DFT results

At the r2SCAN level, SrCu2Pb2 (P4/nmm) shows a magnetic moment of 0.00 μB per atom.
At the r2SCAN level, HfNi4Si (Cmmm) shows a magnetic moment of 0.00 μB per atom.
At the r2SCANh level, Al₂InP₃ (P3m1, #156) shows a magnetic moment of 0.00 μB per atom.
At the r2SCAN level, Lu₂Ge₂O₇ (C2/m, #12) shows a magnetic moment of 0.00 μB per atom.
According to r2SCAN, RhTc₃ (Pmmn, #59) has a magnetic moment of 0.00 μB per atom.
According to r2SCAN+U, Al₃Fe₄CoO₁₂ (R3, #146) has a magnetic moment of 0.00 μB per atom.
At the PBE level, BeLiP (P4/nmm, #129) shows a magnetic moment of 0.00 μB per atom.
According to r2SCAN, ScTl₃F₆ (P4/mnc, #128) has a magnetic moment of 0.00 μB per atom.
At the r2SCAN level, Ga₂Ni₂Ba (Cmcm, #63) shows a magnetic moment of 0.00 μB per atom.
At the r2SCAN level, V₂NaO₄ (P2/m, #10) (remark: the magnetic order is undecided) shows a magnetic moment of 0.43 μB per atom.
According to r2SCAN, La₃Ca₃Sb₄ (Amm2, #38) has a magnetic moment of 0.12 μB per atom.
According to PBE, Sb₄Se₃ (R-3m, #166) has a magnetic moment of 0.00 μB per atom.